Within DFT (PBEsol), C_{i}⁰ in trigonal TaWMoN3 (P3m1, trigonal) (24 atoms per supercell) is found to have a largest displacement of a host atom of 0.537 Å.